compound	system	method	remark	result
clean Si(001)-2×1	reaction SiH2Cl2(g) → SiHCl2* + H* (dissociative adsorption) at neighbouring atoms of two dimers in one row (bare Si and bare Si), 2.36 nm² cell	rev-vdW-DF2//r2SCAN+rVV10	not checked against measurements	pre-reaction adsorption energy, negative when bound -0.39 eV
α-cristobalite SiO2 cut along the (101) plane and hydroxylated to 4.9 Q³ Si–OH groups per nm²	etch step (*CH2)SiF2(CH3) + H2O(g) → *CH3 + SiF2(CH3)(OH)(g) (H2O breaking the last Si-C back bond), in-plane cell area of 1.63 nm²	HSE06-D3(BJ)//r2SCAN+rVV10 with a CCSD(T) cluster correction	not checked against measurements	initial-state adsorption energy Ead (negative for binding) -0.70 eV; ΔE (separated reactants → separated products) -0.66 eV; adsorbed product complex energy with respect to the isolated reactants -1.10 eV; energy required to desorb the volatile reaction product 0.44 eV
Si0.5Ge0.5(100)-(2×1) with its dimer atoms each bearing one F	etch step (*Ge)2SiF2 + HF(g) → (*Ge)SiF3 + *GeH (HF breaking the Si-Ge back bond; once the site has reacted with 1 F2), four-coordinate silicon site, initial bond distances 1.58 and 1.59 Å to fluorine, 2.37 and 2.37 Å to germanium, 1.22 nm² cell	HSE06-D3(BJ)//r2SCAN+rVV10 with a CCSD(T) cluster correction	not checked against measurements; one random arrangement of the alloy	binding energy of the reactant on the surface before reaction (negative if bound) -0.40 eV; energy of reaction, separated reactants to product -1.02 eV